Computed values

formula, space group, system, method, remark, result
Sr2AlNbO6, Fm-3m, +1% biaxial strain in the (111) plane, LC-ωPBE, -, calculated Eg (direct) 10.01 eV
NiCa₂N₂, I4/mmm, -, PBEsol, doubtful: it relaxed to a cell whose proportions differ from the given one's by over 8%, magnetization M 0.00 μ_B/atom